## Ag3Zn2Mg3 (P-62m)
DFT (r2SCAN) results
density of states within about 0.2 eV of the Fermi level: 0.300 states/eV per atom

## InAlSe2 (C2/m), on the lattice of InAlS2
DFT (r2SCAN) results
density of states within about 0.2 eV of the Fermi level: 0.046 states/eV per atom

## TiAg2 (P4/nmm)
r²SCAN+rVV10 results
density of states within about 0.2 eV of the Fermi level: 0.496 states/eV per atom

## W3TiTa2 (Cmmm)
optB88-vdW results
density of states within about 0.2 eV of the Fermi level: 1.037 states/eV per atom

## Mo2Si3C5 (R3m), -1% uniaxial strain along [0001]
HISS results
density of states within about 0.2 eV of the Fermi level: 0.211 states/eV per atom
energy relative to the unstrained cell: 1.636 meV/atom
uniaxial stress, positive in tension: -4.706 GPa

## Pb4GeSn3 (P-43m)
DFT (PBEsol) results
density of states within about 0.2 eV of the Fermi level: 0.178 states/eV per atom
shear modulus (Hill average): 13.30 GPa
Young's modulus (Hill average): 35.50 GPa
elastic constant C11: 48.07 GPa
elastic constant C12: 29.81 GPa
elastic constant C44: 17.11 GPa

## InTi2C (R3m)
r²SCAN+SOC results
density of states within about 0.2 eV of the Fermi level: 0.296 states/eV per atom
mean Fermi velocity: 4.627 10⁵ m/s

## SnCuAgSc (F-43m)
DFT (PBEsol) results
density of states within about 0.2 eV of the Fermi level: 0.321 states/eV per atom
mean Fermi velocity: 7.533 10⁵ m/s
shear modulus (Hill average): 26.46 GPa
Young's modulus (Hill average): 73.17 GPa
elastic constant C11: 115.4 GPa
elastic constant C12: 98.16 GPa